## WIr2 in Pnma
r2SCAN results
volume: 15 Å³/atom

## ScOsIr2 in P4/mmm
r2SCAN results
volume: 15 Å³/atom

## CsSr(N3)3 in C2/c
r2SCAN results
volume: 17 Å³/atom

## SBr2 in P21
r2SCAN+D4 results
volume: 31 Å³/atom